1. Sr2BaO3 (space group Immm, no. 71), (100) slab, 3.7 Å film: HISS calculated energy gap 3.39 eV
2. InRu4Sc2Hf (space group C2/m, no. 12): PET-OMat-S (machine-learned potential) Hf3Ru4In–Sc3Ru4In mixing energy (R-3m endmembers as reference) -20.10 meV/atom
3. Ge6SiC (space group P1), neutral Ge vacancy (site 1 of 6), 32-atom cell: DFT-HSE06 D(E) averaged from about 0.4 eV below to about 0.4 eV above EF 0.152 states/eV per atom
4. TiIrAl5 (space group P4/mmm), neutral Al vacancy (12-fold site), 28-atom cell: MS-B86bl D(E) averaged from about 0.4 eV below to about 0.4 eV above EF 0.396 states/eV per atom
5. Al3Ti (space group R-3m, no. 166), neutral antisite aluminum on the titanium sublattice, 36-atom cell: DFT-r2SCAN average displacement of first-nearest-neighbor atoms away from the defect site 0.029 angstrom, largest displacement of a host atom 0.038 angstrom
6. CrZr10Sb4As (space group C2, no. 5), neutral antimony self-interstitial, 32-atom cell, from the pure elements: DFT-PBEsol formation enthalpy 2.10 eV
7. RaTe, (110)-oriented film, about 13 Å thick, with Sr for the outermost Ra: DFT-PBEsol E_vac − E_CBM 2.98 eV
8. Ir8BaP4 (space group I4/m, no. 87), (110) slab, 7.3 Å film: DFT-HSE06 (remark: doubtful: it includes the strain energy of another functional's geometry) E_surf 1.94 J/m^2
9. Al2Ta2Ti3C3 (space group R-3m, no. 166), neutral antisite aluminum on the titanium sublattice (6-fold site), 40-atom cell, from the pure elements: DFT-PBEsol formation enthalpy 2.91 eV
10. BaIrIn2 (space group Cmcm), (001) surface, 16.1 Å film: DFT-HSE06 D(E) averaged from about 0.2 eV below to about 0.2 eV above EF 0.398 states/eV per atom
11. Sn4Rh3InSr2 (space group P-4m2, no. 115): r2SCAN+SOC D(E) averaged from about 0.4 eV below to about 0.4 eV above EF 0.578 states/eV per atom
12. LaRhSn2 (space group C2/m): DFT-HSE06 D(E) averaged from about 0.4 eV below to about 0.4 eV above EF 0.347 states/eV per atom